{"compound": "Ca₂RhPt₃Si₄", "space_group": "P4̄m2, no. 115", "system": "neutral antisite Ca on the Pt sublattice (4-fold site), cell size N_atoms = 40", "method": "r²SCAN", "density of states within about 0.4 eV of the Fermi energy [states/eV per atom]": 0.400}
{"compound": "NaLiBeGeSe₄", "space_group": "I4̄, no. 82", "method": "MACE-MPA-0+D3(BJ) (machine-learned potential)", "bulk modulus K [GPa]": 39}
{"compound": "SrMg₂CrN₄", "space_group": "Pmn2₁, no. 31", "system": "(110) slab, 8.8 Å thick layer", "method": "GGA-PBEsol", "VBM depth below vacuum [eV]": 2.92}
{"compound": "ScGe₂TaO₈", "space_group": "I4̄, no. 82", "system": "W incorporated on the Ta sublattice, substitution level 1/4", "method": "r²SCAN", "total magnetization of the cell [Bohr magnetons]": 1, "largest atomic spin magnetic moment [Bohr magnetons]": 0.596}
{"compound": "Au2CuSn", "space_group": "R3m", "method": "HISS", "density of states within about 0.4 eV of the Fermi energy [states/eV per atom]": 0.254, "arithmetic mean of the Voigt and Reuss shear moduli [GPa]": 8.82, "E_Hill [GPa]": 25.65, "elastic stiffness c11 [GPa]": 126.0, "elastic stiffness c12 [GPa]": 87.39, "elastic stiffness c13 [GPa]": 65.74}
{"compound": "CsNaHgS₂", "space_group": "C2/m, no. 12", "system": "neutral H interstitial, cell size N_atoms = 30", "method": "r²SCAN", "total magnetization of the cell [Bohr magnetons]": 1, "largest atomic spin magnetic moment [Bohr magnetons]": 0.267}
{"compound": "Rh5Ge2Si", "space_group": "Pbam", "system": "(100) surface, 13.4 Å film", "method": "rev-vdW-DF2", "work function [eV]": 4.78}
{"compound": "KHgTlTe", "space_group": "F4̄3m, no. 216", "system": "(110) slab, 8.5 Å thick layer", "method": "vdW-DF-cx", "remark": "doubtful: the cells may differ in a second way, such as a distortion that only some of them made, so their differences needn't come from the stated change", "VBM depth below vacuum [eV]": 3.41}
{"compound": "V₃Mn₂ReCo₃Pt₃", "space_group": "P1̄, no. 2", "method": "GGA-PBEsol", "remark": "doubtful", "alloy formation enthalpy from the Pmmm parent compounds VMnCoPt and VReCoPt [meV atom⁻¹]": 10.18, "Poisson's ratio from the Hill-averaged bulk and shear moduli": 0.244, "polycrystalline longitudinal sound velocity [km s⁻¹]": 5.813, "polycrystalline shear wave velocity [km s⁻¹]": 3.383, "θD from the mean sound velocity [K]": 481.9}
{"compound": "Li₂SnS₃", "space_group": "C2/c, no. 15", "system": "neutral antisite Sn on the S sublattice (site 2 of 3), cell size N_atoms = 24", "method": "r²SCAN", "calculated width of the largest electronic gap close to EF [eV]": 0.607, "calculated HOMO-LUMO gap [eV]": 0.607, "measured": "undoped Li2SnS3 (monoclinic, C2/c): band gap = 2.38 eV"}
{"compound": "BaSr₂RhO₅", "space_group": "Immm, no. 71", "system": "(100) slab, 5.7 Å thick layer", "method": "r²SCAN", "work function [eV]": 3.22}
{"compound": "Nb4W2Si3Ge", "space_group": "Amm2", "method": "rev-vdW-DF2", "remark": "doubtful: it includes the strain energy of another functional's geometry", "alloy formation enthalpy from the P4/mbm parent compounds Nb₂WSi₂ and Nb₂WGe₂ [meV atom⁻¹]": 1.097}
{"compound": "MgTiZn₂", "space_group": "Fm3̄m, no. 225", "system": "(110) slab, 4.5 Å thick layer", "method": "HSE12", "calculated bandgap [eV]": 0.00}
{"compound": "CdHg4Se3Te2", "space_group": "Imm2", "system": "(100) surface, 6.7 Å film", "method": "r²SCAN", "electron affinity [eV]": 4.49}
{"compound": "CdHg₃Mg₂O₆", "space_group": "P1, no. 1", "method": "r²SCAN", "volume [Å3/atom]": 15.3}
{"compound": "Ta3Mo", "space_group": "Pmma", "system": "(100) surface, 9.2 Å film", "method": "PET-OMat-S (machine-learned potential)", "specific surface energy [J m-2]": 2.40}
{"compound": "La2CuSn6", "space_group": "Amm2", "method": "r²SCAN", "ΔHf [eV per atom]": -0.53}
{"compound": "K2NaInP2", "space_group": "C2/c", "system": "neutral H interstitial, 24-atom cell, from the pure elements", "method": "GGA-PBEsol", "formation energy [eV]": 0.97}
{"compound": "YSc₄Ir₅", "space_group": "P4/mmm, no. 123", "system": "neutral Sc vacancy (14-fold site), 40-site supercell, all Δμ = 0 relative to the elemental phases", "method": "MS0", "remark": "doubtful: it includes the strain energy of another functional's geometry", "formation energy [eV]": 4.52}
{"compound": "TiTa₂Ru₄Al", "space_group": "R3̄m, no. 166", "system": "(112̄0) slab, 10.9 Å thick layer", "method": "HISS", "calculated bandgap [eV]": 0.00}
{"compound": "Zn3Cd5S8", "space_group": "Cm", "method": "HSE", "calculated bandgap [eV]": 2.49}
{"compound": "Mg₂Ir₃Zn₆", "space_group": "C2/m, no. 12", "system": "(100) slab, 8.6 Å thick layer", "method": "HSE", "calculated bandgap [eV]": 0.00}
{"compound": "WSiC₂", "space_group": "R3m, no. 160", "system": "Sb incorporated on the W sublattice (site 2 of 4), 6.25% Sb substitution", "method": "r²SCAN", "unit cell dimension a [Å]": 3.124, "unit-cell parameter c [Å]": 66.18, "mean distance between the dopant and its 4 nearest neighbours [Å]": 2.211, "ΔV_atom/V_atom [%]": 0.786}
{"compound": "ordered W₀.₅Mo₀.₅Ru₂Ir", "space_group": "Amm2, no. 38", "system": "neutral antisite Mo on the Ir sublattice, 32-site supercell, all Δμ = 0 relative to the elemental phases", "method": "PET-OMat-S (machine-learned potential)", "formation energy [eV]": 1.11}
{"compound": "SrAgVTe₃", "space_group": "P2₁/m, no. 11", "method": "HSE", "largest atomic spin magnetic moment [Bohr magnetons]": 2.144}
{"compound": "ordered Li₃PTe₁.₅Se₂.₅", "space_group": "P1, no. 1", "method": "r²SCAN", "volume [Å3/atom]": 25.6}
{"compound": "Y2Rh2Zn", "space_group": "C2/c", "system": "(010) surface, 5.3 Å film", "method": "SG4", "work function [eV]": 3.08}
{"compound": "TiTaNbRh", "space_group": "P4mm, no. 99", "system": "Au incorporated on the Rh sublattice, 25% Au substitution", "method": "optB86b-vdW", "density of states within about 0.4 eV of the Fermi energy [states/eV per atom]": 0.863}
{"compound": "Al4SnSiSe2", "space_group": "I-4", "method": "GGA-PBEsol", "ΔHf [eV per atom]": -0.22}
{"compound": "ZrTa₂WC₄", "space_group": "I4̄m2, no. 119", "system": "(100) slab, 6.7 Å thick layer", "method": "r2SCAN+SOC", "remark": "doubtful: it includes the strain energy of another functional's geometry", "specific surface energy [J m-2]": 1.48}
{"compound": "ordered Zn₀.₅Cd₀.₂₅Hg₀.₂₅Te₀.₂₅Se₀.₇₅", "space_group": "Cm, no. 8", "method": "GGA-PBEsol", "remark": "doubtful: the gap is so narrow that the bands may be inverted", "electron effective mass m* [m0]": 0.04}
{"compound": "HfZr2CN2", "space_group": "I4/mmm", "method": "GGA-PBEsol", "density of states within about 0.2 eV of the Fermi energy [states/eV per atom]": 0.262, "arithmetic mean of the Voigt and Reuss shear moduli [GPa]": 180.7, "E_Hill [GPa]": 441.1, "elastic stiffness c11 [GPa]": 496.3, "elastic stiffness c12 [GPa]": 187.8, "elastic stiffness c13 [GPa]": 111.3}